Simulation summary

Compound, Symmetry, System, Method, Remark, Result
Ta2NbWC3, R3m, "Ti substituting for Nb, 1 in 4", SCAN+rVV10, doubtful: it includes the strain energy of another functional's geometry, ΔE_sub -0.93 eV
RbKMnF6, F-43m, "neutral K vacancy, 36-atom cell, from the pure elements", GGA-PBEsol, -, E_f 5.78 eV
AlGa2N2P, P6_3mc, "Hg at the Ga position (HgGa) (3-fold site), 25% Hg substitution", GGA-PBEsol, -, density of states within about 0.4 eV of the Fermi energy 0.171 states/eV per atom
AlB2PAs2, Imm2, -, DFT-LDA, -, theoretical band gap E_g 0.70 eV
yttrium iridium oxide YIr2O6, P-31m, "(11-20) face, 10.4-Å-thick slab", DFT-LDA, not the ground state, density of states within about 0.2 eV of the Fermi energy 0.468 states/eV per atom
PdSe, R3m, "(11-20) surface, 15.9 Å film", r²SCAN, -, density of states within about 0.2 eV of the Fermi energy 0.372 states/eV per atom
MgZn3S3Se, P3m1, "(11-20) surface, 9.7 Å film", HSE, -, mean NN distance 2.333 Å; film thickness measured between the outermost atomic centers 8.384 Å; minimum atomic pair distance r_min 2.249 Å
Ba2Au3SnSb4, C222, "Sr substituting for Ba, 1 in 6", AM05, doubtful: it includes the strain energy of another functional's geometry, ΔE_sub 0.75 eV
Pd5Se4, P21/c, "(010) surface, 9.2 Å film", r²SCAN, -, density of states within about 0.2 eV of the Fermi energy 0.478 states/eV per atom
GaB4P4Sb, Imm2, "neutral missing B atom (VB) (site 3 of 4), 50-atom supercell, elemental reference states", r²SCAN+SOC, doubtful: it includes the strain energy of another functional's geometry, E_f 3.06 eV
V3AsN, Cmcm, "C at the N position (C_N), site fraction 1/6", DFT-LDA, doubtful: it includes the strain energy of another functional's geometry, ΔE_sub 2.02 eV
MnCu2O5, C2/m, "neutral Cu vacancy (4-fold site), 32-atom cell", HSE, -, density of states within about 0.4 eV of the Fermi energy 0.082 states/eV per atom; spin polarization ratio near the Fermi energy -58.89 %; total spin moment per cell 7 μ_B; largest atomic spin magnetic moment 0.854 μ_B
CdCa2PAs, Cmc2_1, -, PET-MAD-S 1.6 (machine-learned potential), -, formation energy from the elements -1.11 eV atom⁻¹
ordered Sn0.0625Si0.4375Ge0.5, P3m1, "neutral missing Ge atom (VGe) (site 2 of 4), 32-atom supercell, elemental reference states", HSE, doubtful: it includes the strain energy of another functional's geometry, E_f 3.94 eV
Mg-Mo-Pd compound MgMoPd6, P4/mmm, "Cu at the Pd position (CuPd) (next to 4 Mo and 8 Pd), site fraction 1/24", r²SCAN, doubtful, ΔE_sub 0.20 eV
Au-Sn compound Au2Sn3, R-3c, -, GGA-PBEsol, -, formation energy from the elements -0.14 eV atom⁻¹
Zr3S2TeSe3, P1, -, rev-vdW-DF2, -, mixing enthalpy with respect to R3 Zr3S2Se4 and R3 Zr3S2Te4 3.415 meV atom⁻¹
U-Ir-Sn compound U2Ir2Sn, P4/mbm, -, r²SCAN, doubtful, V/N 21.2 Å³ per atom
Mg2Ag2In, P4/mbm, "Sn substituting for In, 1 in 6", r²SCAN, -, lattice constant a 7.608 Å; unit-cell edge length c 3.420 Å; average of the 14 shortest interatomic distances from the doping site 3.242 Å; relative change in volume per atom 0.146 %
Nb2IrSi2, P4/mbm, "(100) surface, 12.2 Å film", r²SCAN+SOC, -, γ_surf 2.42 J/m²
ordered Ge0.75Si0.25, R3m, "In at the Ge position (InGe) (site 4 of 12), site fraction 1/36", r²SCAN+SOC, doubtful: it includes the strain energy of another functional's geometry, ΔE_sub 0.84 eV
Ga2GeO5, C2/c, -, HSE, -, theoretical band gap E_g 4.46 eV
Ca2AgGa5, P21/m, "neutral C interstitial, 32-atom cell", HSE, -, density of states within about 0.4 eV of the Fermi energy 0.248 states/eV per atom
Sc3GeS2(0 0 1) surface, Immm, 16.7-Å-thick slab, r²SCAN+SOC, doubtful: it includes the strain energy of another functional's geometry, γ_surf 1.14 J/m²
HfBa2S2Se2(0 0 1) surface, I4/mmm, 16.2-Å-thick slab, sX-LDA, doubtful: it includes the strain energy of another functional's geometry, γ_surf 0.37 J/m²
In-Ga-Sn compound In6GaSn2, C2/m, "neutral Ga-on-Sn antisite defect (GaSn), 27-atom supercell", GGA-PBEsol, -, density of states within about 0.4 eV of the Fermi energy 0.468 states/eV per atom
Sn2Si4C3Ge3, Pm, "neutral missing Ge atom (VGe) (site 2 of 3), 24-atom supercell", r²SCAN, -, mean outward relaxation of the nearest neighbours around the defect -0.322 Å; largest atomic shift in the host crystal 0.484 Å
FeCoNiGa, I-4m2, "neutral Ni-on-Ga antisite, 32-atom cell", GGA-PBEsol, -, mean outward relaxation of the nearest neighbours around the defect -0.033 Å; largest atomic shift in the host crystal 0.075 Å
CuAl4, R-3m, -, r²SCAN, -, V/N 14.9 Å³ per atom
Al5Ga2P4As3, R3m, "Se at the P position (SeP) (site 3 of 4), site fraction 1/16", HSE, -, ΔE_sub 0.83 eV
Mo2VSe5Te, Cm, "sheet, 1 layer", HSE06+D3(BJ), -, net magnetization 0.11 Bohr magnetons per atom
V3Mo3Sn2, R32, "neutral Mo-on-Sn antisite, 32-atom cell, from the pure elements", r²SCAN, -, E_f 0.60 eV